Calculated properties

Compound	Symmetry	System	Method	Result
Ba₂TaS₂Se₂	#139	neutral sulfur antisite on the selenium site (SSe), 35-atom simulation cell, with respect to the elemental phases	r2SCAN+rVV10	defect formation energy -0.27 eV
La₆Sn₂NO	#225	-	LDA	density of states within about 0.4 eV of the Fermi level 0.810 states/eV per atom